With DFT (PBEsol), we obtain for a (010) surface slab of TaWMo2 (about 9 Å thick (on the ordered crystal's own axes)) a density of states within about 0.2 eV of the Fermi level of 0.716 states/eV per atom.